First-principles data

BaBi5 (Immm) | WC | average DOS within approximately ±0.2 eV of the Fermi level 0.622 states/eV per atom
La2PtPdP2 (Amm2) | PBEsol | average volume per atom 20.5 Å³/atom
ScBi3O6 (P21/c), lead on the bismuth site (6-fold site), 1/12 substitution | GAM | total spin magnetic moment of the cell 0.999 μB | maximum atom-resolved spin moment 0.241 μB
CdSn2Te3 (I4/mmm), (100) surface, 8.8 Å film | WC (remark: doubtful: it includes the strain energy of another functional's geometry) | surface energy 0.34 J/m^2
Pb6SeTe5 (Pmmm), P substituting for Te (site 3 of 3), 1 in 10 | r2SCAN | unit-cell edge length a 4.501 Å | lattice parameter b 6.431 Å | c 13.78 Å | average distance from the impurity site to the 6 nearest atoms 2.997 Å | volume change per atom -2.184 %
BaCuSn (P-6m2), neutral antisite copper on the tin sublattice, 24 atoms per supercell | r2SCAN+SOC | average DOS within approximately ±0.4 eV of the Fermi level 0.570 states/eV per atom
In2Al3P3As2 (Imm2), (100) surface, 8.1 Å film | HSE06 | surface energy 0.75 J/m^2
MoIr8 (I4/mmm), (100) face, d_slab = 16.3 Å | SG4 | work function Φ 4.75 eV